First-principles data

aqueous HS⁻, singlet; ligand, in any protonation state: sulfide | B3LYP-D4/C-PCM with 12 explicit outer waters | mean number of hydrogen bonds donated to the outer waters 0.0 | mean number of hydrogen bonds accepted from the outer waters 3.7
water-solvated anion C5H10NO2S⁻, singlet; ligand, in any protonation state: L-methioninate | B3LYP-D4/C-PCM with 12 explicit outer waters | mean number of hydrogen bonds donated to the outer waters 0.0 | mean number of hydrogen bonds accepted from the outer waters 6.7
solute C7H6O3 in liquid H2O, singlet, protonated at carboxyl O and phenolic O; ligand, in any protonation state: salicylate | B3LYP-D4/C-PCM with 12 explicit outer waters | mean number of hydrogen bonds donated to the outer waters 1 | mean number of hydrogen bonds accepted from the outer waters 3.3
solute C3H7NO2S in liquid H2O, singlet, protonated at amine N and thiol S; ligand, in any protonation state: L-cysteinate | B3LYP-D4/C-PCM with 12 explicit outer waters | mean number of hydrogen bonds donated to the outer waters 2 | mean number of hydrogen bonds accepted from the outer waters 4.3
water-solvated anion C2H2N3⁻, singlet; ligand, in any protonation state: 1,2,3-triazole | B3LYP-D4/C-PCM with 12 explicit outer waters | mean number of hydrogen bonds donated to the outer waters 0.0 | mean number of hydrogen bonds accepted from the outer waters 4.7
aqueous CH4N2O, singlet; ligand, in any protonation state: urea | B3LYP-D4/C-PCM with 12 explicit outer waters | mean number of hydrogen bonds donated to the outer waters 2.3 | mean number of hydrogen bonds accepted from the outer waters 3
aqueous C5H9NO4, singlet, protonated at amine N and carboxyl O; ligand, in any protonation state: L-glutamate | B3LYP-D4/C-PCM with 12 explicit outer waters | mean number of hydrogen bonds donated to the outer waters 2.7 | mean number of hydrogen bonds accepted from the outer waters 6
C6H7NO6²⁻ in water, singlet, protonated at amine N; ligand, in any protonation state: nitrilotriacetate | B3LYP-D4/C-PCM with 12 explicit outer waters | mean number of hydrogen bonds donated to the outer waters 0.0 | mean number of hydrogen bonds accepted from the outer waters 10.7